{"formula": "w-AlN", "case": "pair made of B on the Al site and Y on the Al site, charge -1, spin 1/2, about Cs symmetry, nucleus: Al with 4 N at 1.89 to 1.92 Å, 3.13 Å from the atom with the most spin, mean of 2 alike", "xc": "r2SCAN on HSE06 geometries", "remark": "the isotropic part lacks core polarization", "²⁷Al isotropic hyperfine coupling constant [MHz]": 38.4, "²⁷Al anisotropic hyperfine constant b (A∥ = a + 2b) [MHz]": 2.02}
{"formula": "theta-Al2O3", "case": "pair made of Hf on the Al site and an Al monovacancy, charge -1, spin 1/2, on the Al site with 4 O at a mean 1.77 Å and the Al site with 6 O at a mean 1.93 Å, about Cs symmetry, nucleus: Al with 4 O at 1.75 to 1.80 Å, 3.13 Å from the atom with the most spin, mean of 2 alike", "xc": "HSE06", "remark": "the isotropic part lacks core polarization", "²⁷Al isotropic hyperfine coupling constant [MHz]": -1.15, "²⁷Al anisotropic hyperfine constant b (A∥ = a + 2b) [MHz]": 0.58}
{"formula": "4H-SiC", "sg": "P63mc", "case": "Al on Si's site next to F on C's site, 4H polytype, charge +1, spin 1/2, on the hexagonal site of Si and the quasi-cubic site of C, about Cs symmetry, nucleus: Al with 3 C at 1.93 to 1.95 Å and 1 F at 1.95 Å, part of the defect, 3.43 Å from the atom with the most spin", "xc": "r2SCAN on HSE06 geometries", "remark": "this charge is never the stable one; the isotropic part lacks core polarization", "²⁷Al isotropic hyperfine coupling constant [MHz]": 8.86, "²⁷Al anisotropic hyperfine constant b (A∥ = a + 2b) [MHz]": 2.81}
{"formula": "wurtzite GaN", "sg": "P63mc", "case": "Al on Ga's site next to Li on Ga's site, charge 0, spin 1, about C1 symmetry, nucleus: Al with 4 N at 1.84 to 1.92 Å, part of the defect, 3.86 Å from the atom with the most spin", "xc": "HSE06", "remark": "the isotropic part lacks core polarization", "²⁷Al isotropic hyperfine coupling constant [MHz]": -1.38, "²⁷Al anisotropic hyperfine constant b (A∥ = a + 2b) [MHz]": 0.23}